| Compound | Symmetry | Theory | Magnetisation [T] | Spin polarisation at Fermi level [%] |
|---|---|---|---|---|
| intermetallic Gd11Ni4In9 | #65 | r2SCAN | 0.46 | 14 |